Calculations on the (101̄0) surface of Nb-W-Mo compound Nb₃W₂Mo₄ in P3̄m1 (film thickness 7.8 Å) with r²SCAN yield an average distance from each atom to its closest neighbor of 2.615 Å, a slab thickness d between the centres of the outermost atoms of 6.356 Å and a shortest interatomic distance of 2.483 Å.
Calculations on the LaZrSbO₆ (112̄0) surface in P312 (film thickness 10.8 Å) with HSE06 yield an average distance from each atom to its closest neighbor of 2.003 Å, a slab thickness d between the centres of the outermost atoms of 9.909 Å and a shortest interatomic distance of 1.883 Å.
With HSE06, we obtain for the cesium iodate (100) surface in Pmn2₁ (film thickness 13.1 Å) an average distance from each atom to its closest neighbor of 2.062 Å, a slab thickness d between the centres of the outermost atoms of 12.17 Å and a shortest interatomic distance of 1.785 Å.
With r²SCAN, we obtain for the Pb₄SnSSe₄ (010) surface in C2/m (film thickness 6.4 Å) an average distance from each atom to its closest neighbor of 2.825 Å, a slab thickness d between the centres of the outermost atoms of 4.263 Å and a shortest interatomic distance of 2.698 Å.
With PBEsol, we obtain for the (112̄0) surface of TiVN (titanium vanadium nitride) in P3m1 (film thickness 5.8 Å) an average distance from each atom to its closest neighbor of 1.937 Å, a slab thickness d between the centres of the outermost atoms of 4.329 Å and a shortest interatomic distance of 1.857 Å.
Calculations on the (010) surface of Sn5Se4 in P21/c (8.5 Å film) with PBEsol yield an average distance from each atom to its closest neighbor of 2.681 Å, a slab thickness d between the centres of the outermost atoms of 7.054 Å and a shortest interatomic distance of 2.628 Å.
With PBEsol, we obtain for the (100) surface of Hf2Zr3Rh3 in Immm (5.1 Å film) an average distance from each atom to its closest neighbor of 2.611 Å, a slab thickness d between the centres of the outermost atoms of 3.420 Å and a shortest interatomic distance of 2.515 Å.
Calculations on the (100) surface of Ba-Rh-Ir-Sn compound BaRhIrSn₂ in I4̄m2 (film thickness 6.7 Å) with r²SCAN yield an average distance from each atom to its closest neighbor of 2.734 Å, a slab thickness d between the centres of the outermost atoms of 4.942 Å and a shortest interatomic distance of 2.523 Å.
With r²SCAN, we obtain for the (100) surface of Sc-Co-In compound Sc₅Co₂In₄ in Pbam (film thickness 7.5 Å) an average distance from each atom to its closest neighbor of 2.652 Å, a slab thickness d between the centres of the outermost atoms of 6.541 Å and a shortest interatomic distance of 2.433 Å.
With r²SCAN, we obtain for the (100) surface of MgZr₂As₂ (magnesium zirconium arsenide) in P4/mbm (film thickness 14.6 Å) an average distance from each atom to its closest neighbor of 2.751 Å, a slab thickness d between the centres of the outermost atoms of 13.29 Å and a shortest interatomic distance of 2.698 Å.
Calculations on the (10-11) surface of Mg4Au2In in R-3m (4.0 Å film) with r²SCAN yield an average distance from each atom to its closest neighbor of 2.684 Å, a slab thickness d between the centres of the outermost atoms of 3.506 Å and a shortest interatomic distance of 2.612 Å.
With r²SCAN, we obtain for the (111) surface of Nb₂Ru₆B (niobium ruthenium boride) in Fm3̄m (film thickness 4.5 Å) an average distance from each atom to its closest neighbor of 2.149 Å, a slab thickness d between the centres of the outermost atoms of 2.179 Å and a shortest interatomic distance of 2.033 Å.